| Crystal | Case | Functional | Remark | Lowest-energy removal cost among the sites examined, any ligands taken off the surface [eV] |
|---|---|---|---|---|
| initially unpassivated gold (100) surface with hydrogen adsorbed to an areal density of 5.9 atoms/nm² | removal of one surface atom as AuH(g), surface unit cell of 1.34 nm² | r2SCAN+rVV10 | not checked against measurements; an upper bound | 3.17 |
| partially I-substituted Si(110):H (one H per top Si atom, 4.8 H nm⁻² exchanged for I) | removal of one surface atom as SiI2(g), surface unit cell of 1.25 nm² | rev-vdW-DF2//r2SCAN+rVV10 | not checked against measurements; an upper bound | 3.97 |
| H-covered GaAs(110) at a coverage of 5.9 H atoms/nm², starting from the clean surface | removal of one surface atom as GaH(g), surface unit cell of 1.35 nm² | RPBE//r2SCAN+rVV10 | not checked against measurements; an upper bound | 2.57 |
| Ge(110), each top Ge atom capped by one H, after adsorption of 4.4 HCl nm⁻² | removal of one surface atom as GeHCl2(g), surface unit cell of 1.36 nm² | r2SCAN+rVV10 | not checked against measurements; a rebuilt layer, which a real surface needn't reach; an upper bound | 2.82 |
| 4H-SiC(000-1), with one H on each top C atom, after replacing 6.1 H per nm² by F | removal of one surface atom as SiF4(g), 0.98 nm² cell | r2SCAN+rVV10 | not checked against measurements; a rebuilt layer, which a real surface needn't reach; an upper bound; on the hexagonally stacked one of this polytype's two terraces | 9.01 |
| restructured amorphous SiO2 surface bearing OH groups following uptake of 0.7 HCl per nm² | removal of one surface atom as H2O(g), surface unit cell of 1.45 nm² | HSE06//r2SCAN+rVV10 | not checked against measurements; a rebuilt layer, which a real surface needn't reach; an upper bound; one patch of a glass that a learned potential made | 0.89 |
| rearranged bare monoclinic HfO2(001) after adsorption of 8.5 HBr/nm² | removal of one surface atom as H2O(g), surface unit cell of 1.05 nm² | r2SCAN+rVV10 | not checked against measurements; a rebuilt layer, which a real surface needn't reach; an upper bound | 1.58 |
| β-Si3N4(0001) with 6.0 NH2 and 6.0 NH per nm², after adsorbing 4.0 HF per nm² | removal of one surface atom as SiF4(g), surface unit cell of 1.50 nm² | r2SCAN+rVV10 | not checked against measurements; an upper bound | 5.58 |